Simulation summary

C interstitial near the interface of SiO$_{2}$ on the (0001) and (000-1) faces of 4H-SiC, model 3, 3.6 Å into the 4H-SiC from interface 2, the C face, (000-1), of 4H-SiC against SiO2, bonded to 1 C + 3 Si at charge +2, bonded to 1 C + 3 Si at charge -2 / r2SCAN (remark: one site in one model; includes a wider rearrangement of the stack; its depth differs with its charge; the same calculation in HSE06 missed its lab check) / position of the 0/-1 charge transition level relative to the valence-band maximum of 4H-SiC: 1.24 eV